Computed values

## Ru(TMM)(CO)3/O2 thermal ALD of Ru on Ru(10-15) with an added H2 step after each O2 pulse, doses: 10 Pa for 2 s then 100 Pa for 10 s then 100 Pa for 10 s, with 5 s purges, tmm: trimethylenemethane
a mean-field microkinetic model on optB88-vdW//rev-vdW-DF2 (worse than guessing on published processes) results
remark: this model missed its lab check; every site acts as a step edge in the model; the precursor already loosens a ligand as it lands; the model has no sink for the precursor's carbon, so any that stays limits growth; no growth of Ru; that may be false, as this functional puts deposition too far uphill; not yet steady
net Ru growth per cycle (100 °C): 0.0069 atoms/nm²

## thermal ALD of RuSi on Ru/Si-terminated CsCl-type RuSi(110) from RuCl4, then SiH2I2, doses: 10 Pa for 2 s then 100 Pa for 10 s, with 5 s purges
a mean-field microkinetic model on rev-vdW-DF2 (worse than guessing on published processes) results
remark: this model missed its lab check; growth from the precursor alone may be false; some by-products' volatility is assumed; unlimited, CVD-like growth from an endless supply of gas, off the film's composition; the amount may depend on the film's assumed reach; the outcome rests on a by-product's vapour pressure, which is very unsure
net Ru growth per cycle (400 °C): 44 atoms/nm²
net Si growth per cycle (400 °C): 65 atoms/nm²